First-principles data

With TM, we obtain for Sc2SnSe4 (space group Fd-3m) a me* of 0.68 m_e.
With DFT-PBEsol, we obtain for ordered Na0.5Li0.5HS (space group C2) a me* of 0.44 m_e.
With r²SCAN+D3(BJ)-ATM, we obtain for the rubidium silver rhodium hydride Rb2AgRhH6 (space group P-3m1) a me* of 0.77 m_e.
Calculations on ordered KBr0.2I0.8 (space group I4/mmm) with DFT-PBEsol yield a me* of 0.34 m_e.
With DFT-PBEsol, we obtain for the magnesium calcium zinc telluride MgCaZn3Te5 (space group Imm2) a me* of 0.14 m_e.
With mBEEF, we obtain for the barium gallium vanadium oxide Ba2GaVO6 (space group Fm-3m) a me* of 1.91 m_e.
Calculations on ordered Ba0.5Sr0.5CdOS (space group P3m1) with MVS yield a me* of 0.29 m_e.
Calculations on the zinc indium tin antimonide ZnIn2SnSb4 (space group I-42m) with MGGAC (remark: doubtful) yield a me* of 0.18 m_e.